Sr2CuGe2O7(110) (P-42_1m) (Sr termination above 2 O, from the bulk band edges) was studied in r2SCAN, where its electron affinity equals 3.42 eV.
Within r2SCAN+rVV10, the (110) surface of BaGaAlSe4 (P4/nbm) (ending in half a plane of Ba over Se, from the bulk band edges) is found to have an electron affinity of 1.89 eV.